DFT results

monoclinic In2AlSb3 (Cm, no. 8) by HSE06 -> density of states within about 0.2 eV of the Fermi level 0.325 states/eV per atom
orthorhombic TiSi2 (Cmcm, no. 63), lattice parameters set to ZrSi2 values by HSE06 -> density of states within about 0.2 eV of the Fermi level 0.237 states/eV per atom
trigonal LaZrCo2Si2 (P-3m1, no. 164) by vdW-DF2 -> density of states within about 0.2 eV of the Fermi level 0.972 states/eV per atom
cubic TiFe5 (F-43m, no. 216), at a pressure of 5 GPa by r2SCAN+rVV10 (remark: doubtful) -> density of states within about 0.2 eV of the Fermi level 0.404 states/eV per atom, spin polarisation near the Fermi level -38.82 %, largest spin moment on one atom 3.090 μB
beta-MoGe2 (I4/mmm, no. 139), [001], [100] shear strain component = +1.5% by HSE12 -> density of states within about 0.2 eV of the Fermi level 0.053 states/eV per atom, energy relative to the unstrained cell 1.926 meV/atom, shear stress 2.794 GPa
rhombohedral Si5GeSn4 (R3m, no. 160) by rev-vdW-DF2 -> density of states within about 0.2 eV of the Fermi level 0.030 states/eV per atom
trigonal La3As2Bi (P-3m1, no. 164) by SCAN -> density of states within about 0.2 eV of the Fermi level 0.139 states/eV per atom
orthorhombic Ni2Al (Cmc21, no. 36) by r2SCAN-L -> density of states within about 0.2 eV of the Fermi level 0.753 states/eV per atom
MnAu4 (I4/m) by HSE06 -> density of states within about 0.2 eV of the Fermi level 0.241 states/eV per atom, spin polarisation near the Fermi level -3.90 %, largest spin moment on one atom 4.550 μB; vs experimental value: ordered moment 4.15 μB (for Mn, ordered alloy)
YZn2Ge (P4/mmm), +2.4% biaxial strain in the (001) plane by WC -> density of states within about 0.2 eV of the Fermi level 0.315 states/eV per atom, mean Fermi velocity 8.599 10⁵ m/s
tetragonal ZrPt8 (I4/mmm, no. 139), lattice parameters set to WPt8 values by LDA -> density of states within about 0.2 eV of the Fermi level 0.898 states/eV per atom
tetragonal TiHf2Ga (P4/mmm, no. 123), lattice parameters set to TiNb2Ga values by vdW-DF-cx -> density of states within about 0.2 eV of the Fermi level 1.056 states/eV per atom